Computed values

[r2SCAN ΔSCF on r2SCAN+rVV10 geometries] bare Ir(111) surface, N atom (bonded to 2 C and Hf; one of 2 alike) of intact adsorbed Hf(NMe2)4, coverage 0.98 × 10¹⁴ cm⁻² (remark: its lab check passed, but had no case like this): core-level N 1s binding energy (from the Fermi level, calibrated to one measured line) = 397.37 eV
[PBEsol ΔSCF on HSE06 geometries] SiO2 on the polar faces of 4H-SiC (model 2), mean line of the regular Si atoms inside the 4H-SiC in a stack (remark: one small model of the interface): core-level Si 2p binding energy (from the valence band maximum of 4H-SiC, calibrated to one measured line) = 99.79 eV
[HSE06-D3(BJ)//r2SCAN+rVV10] model of the native oxide film on cobalt, wurtzite CoO(0001) with bridging OH at a surface density of 5.7 nm⁻², reaction OH* + Hacac → acac* + H2O (Hacac = acetylacetone (enol)), in-plane cell area 1.40 nm² (remark: not checked against measurements): reaction energy (from the separated reactants to the adsorbed products) = -1.45 eV, reaction energy (from the separated reactants to the separated products) = -0.50 eV, desorption energy of the gaseous product = 0.95 eV
[ωB97M-V//r2SCAN+rVV10] pristine monoclinic HfO2(-111), etch step *Hf + *OH + HBr(g) → *Hf-Br + H2O(g) (HBr turning OH into H2O; once the site has reacted with 1 HBr), 1.31 nm² slab cell (remark: not checked against measurements; other bonds change too): reaction energy (from the separated reactants to the separated products) = -0.21 eV, desorption energy of the gaseous product = 0.60 eV